Calculated properties

## Si_C near the SiO2/4H-SiC polar-face interfaces (model 3), in 4H-SiC, 0.7 Å from Si-face SiO2/4H-SiC(0001) interface 1, site coordinated by 4 Si
DFT-r2SCAN results
remark: one site in one model; one charge is only metastable; the same calculation in HSE06 missed its lab check
thermodynamic charge-state transition energy (+2/0) measured from the valence band top of 4H-SiC: -0.35 eV